crystal & symmetry & case & functional & result \\
\hline
AgxCu1−xAlO2 (x = 0.5) & R-3m, no. 166 & random mixed crystal & r²SCAN & average silver–oxygen nearest-neighbour (NN) separation 2.06 Å; average copper–oxygen nearest-neighbour (NN) separation 1.91 Å \\
VxCr1−xB2 (x = 0.75) & P6/mmm, no. 191 & random mixed crystal & r²SCAN & average vanadium–boron nearest-neighbour (NN) separation 2.30 Å; average chromium–boron nearest-neighbour (NN) separation 2.29 Å \\
HfN1−xCx (x = 0.767) & Fm-3m, no. 225 & random mixed crystal & r²SCAN & average hafnium–nitrogen nearest-neighbour (NN) separation 2.32 Å; average hafnium–carbon nearest-neighbour (NN) separation 2.30 Å \\
CoxNi1−xSi (x = 0.25) & P2_13, no. 198 & random mixed crystal & r²SCAN & average NN distance d(Co–Co) 2.77 Å; average cobalt–nickel nearest-neighbour (NN) separation 2.74 Å; average cobalt–silicon nearest-neighbour (NN) separation 2.35 Å; average NN distance d(Ni–Ni) 2.72 Å; average nickel–silicon nearest-neighbour (NN) separation 2.38 Å \\
Cu0.492Au0.508 & Fm-3m & random alloy & r²SCAN & average NN distance d(Cu–Cu) 2.71 Å; average copper–gold nearest-neighbour (NN) separation 2.74 Å; average NN distance d(Au–Au) 2.84 Å \\
(TixNb1−x)2GaC (x = 0.25) & P6_3/mmc, no. 194 & random mixed crystal & r²SCAN & average titanium–carbon nearest-neighbour (NN) separation 2.13 Å; average niobium–carbon nearest-neighbour (NN) separation 2.18 Å \\
MnxZn1−xNi (x = 0.733) & Pm-3m, no. 221 & random mixed crystal & r²SCAN & average manganese–nickel nearest-neighbour (NN) separation 2.51 Å; average zinc–nickel nearest-neighbour (NN) separation 2.51 Å \\
CdxZn1−xGeAs2 (x = 0.125) & I-42d, no. 122 & random mixed crystal & r2SCAN+rVV10 & average cadmium–arsenic nearest-neighbour (NN) separation 2.59 Å; average zinc–arsenic nearest-neighbour (NN) separation 2.45 Å \\